Calculated properties

Calculations on TiTaNbC3 (I4mm) with PBEsol yield a lowest optical phonon at the zone centre (negative if imaginary) of 165.0 cm⁻¹. Calculations on SnMg2S3 (Immm) with PBEsol yield a lowest optical phonon at the zone centre (negative if imaginary) of 91.76 cm⁻¹. Calculations on In2CS (R3m) with PET-OMat-S (machine-learned potential) yield a lowest optical phonon at the zone centre (negative if imaginary) of 67.16 cm⁻¹. With PET-OMat-S (machine-learned potential), we obtain for CdPtY (I4mm) a lowest optical phonon at the zone centre (negative if imaginary) of 80.56 cm⁻¹. Calculations on In5P2As3 (R3m) with PBE yield a lowest optical phonon at the zone centre (negative if imaginary) of 32.08 cm⁻¹. Calculations on AlGa3N3P (Cm) with PBEsol yield a lowest optical phonon at the zone centre (negative if imaginary) of 89.92 cm⁻¹. With PET-OMat-S+D3(BJ) (machine-learned potential), we obtain for Sn3S5Se (R3) a lowest optical phonon at the zone centre (negative if imaginary) of 70.43 cm⁻¹. With PBE, we obtain for InSc4N5 (I4/mmm) a lowest optical phonon at the zone centre (negative if imaginary) of 109.4 cm⁻¹. Calculations on PdTiSi2 (Pmc2_1) with PET-OMat-S (machine-learned potential) yield a lowest optical phonon at the zone centre (negative if imaginary) of 88.79 cm⁻¹. With PBE, we obtain for Hf5CN4 (I4/m) a lowest optical phonon at the zone centre (negative if imaginary) of 120.0 cm⁻¹. With PBE, we obtain for PdPtSi2 (Pmc2_1) a lowest optical phonon at the zone centre (negative if imaginary) of 46.89 cm⁻¹. With PBEsol, we obtain for Mo2Nb (Fmmm) a lowest optical phonon at the zone centre (negative if imaginary) of 150.0 cm⁻¹. Calculations on InCuSSe (R3m) with PBE yield a lowest optical phonon at the zone centre (negative if imaginary) of 39.36 cm⁻¹. With PET-OMAD-S+D3(BJ) (machine-learned potential), we obtain for YScCl6 (R3) a lowest optical phonon at the zone centre (negative if imaginary) of 60.25 cm⁻¹. Calculations on Al4CuRu (R-3m) with PET-OMat-S (machine-learned potential) yield a lowest optical phonon at the zone centre (negative if imaginary) of 88.08 cm⁻¹. Calculations on SnBeAs2 (R3m) with BLYP+D3(BJ) (remark: doubtful) yield a lowest optical phonon at the zone centre (negative if imaginary) of 63.34 cm⁻¹.